DFT results

When SnWO5 in Cc, no. 9 (at 4 GPa) is calculated with SevenNet-l3i5 (machine-learned potential), the atomic volume is 12.1 Å³ per atom.
When Cd4SnS3Te2 in I4mm, no. 107 (on the lattice of Pb4SnS3Te2) is calculated with TPSS, the electronic density of states near the Fermi level (within about 0.2 eV) is 0.206 states/eV per atom.